## CsHfSe2F (P21/m, monoclinic)
r2SCAN+rVV10 results
electron DOS effective mass: 4.3 m_e
300 K effective density of conduction-band states NC: 2.2e+20 per cm³
ΔE to next CB: 0.35 eV
hole eff. mass: 0.46 m_e
valence-band density-of-states effective mass: 1.9 m_e
effective density of states in the valence band at 300 K: 6.8e+19 per cm³

## MnGe2F6 (C2/c, monoclinic)
r2SCAN+U+rVV10 results
Mn 3d electron count per atom (filled states): 5.1
occupied Mn 3d band center relative to the valence band maximum: -1.88 eV
Ge 4s electron count per atom (filled states): 1.6
occupied Ge 4s band center relative to the valence band maximum: -4.08 eV
Ge 4p electron count per atom (filled states): 1.0
occupied Ge 4p band center relative to the valence band maximum: -3.40 eV

## Ba2Zn4In3Sn (P-4m2, tetragonal)
r²SCAN results
position of the reflectivity dip: 520 nm
dip reflectivity R_dip: 54 %

## SrAl2As2 (R-3m)
HSE06 results
calculated minimum direct band gap: 1.26 eV
calculated Eg (with SOC): 0.58 eV

## Cs2YScSe4 (P-3m1, trigonal)
r2SCAN+rVV10 results
nearest-neighbour Sc–Se distance: 2.77 angstrom
nearest-neighbour Y–Se distance: 2.86 angstrom
nearest-neighbour Cs–Se distance: 3.53 angstrom

## YbRh2 (Fd-3m)
r²SCAN results
largest local spin moment inside an integration sphere: 0.45 Bohr magnetons

## Ca4PdAu3 (Pmm2, orthorhombic)
r²SCAN results
product of resistivity and electron mean free path along the least favourable axis: 29.0 ×10⁻¹⁶ Ω m²

## Ta2CrCo3 (R-3m)
r²SCAN results
CIELAB lightness L*: 82
a* (CIELAB colour): 0.00
CIE b*: 1
chroma (C*ab): 1

## FrHgPuSe3 (Cmcm, orthorhombic)
r2SCAN+rVV10 results
me*[001]: 2.2 m_e
electron effective mass along [100]: 7.0 m_e

## Zr2NbGe (P4/mmm, tetragonal)
r²SCAN results
average interband contribution to Im(ε) in the 800–2500 nm range: 39

## V4GaGeN2 (P-6m2, hexagonal)
r²SCAN results
magnetic moment per atom: 0.04 μB per atom

## Hf2Ga5 (P4/mbm, tetragonal)
r²SCAN results
energy width ΔE of the hyperbolic window: 0.00 eV
average interband contribution to Im(ε) in the 800–2500 nm range: 42

## TmAlCO (P63mc, hexagonal)
HSE06 results
remark: 4f levels left out
calculated minimum direct band gap: 3.31 eV

## C14H19BF2O3 (P-1, triclinic)
r2SCAN+rVV10 results
main component Vzz of the EFG tensor at B: 0.53 ×10²¹ V/m²
quadrupole asymmetry parameter for boron: 0.12
unsigned quadrupole coupling constant (QCC) of B: 0.519 MHz
highest zero-field quadrupole resonance frequency of the B nuclei: 0.260 MHz

## MgNiRh2C (P4/mmm)
r²SCAN results
calculated band gap Eg: 0.00 eV

## CaIrSb (Pnma, orthorhombic)
r²SCAN results
formation energy from the elements: -0.76 eV per atom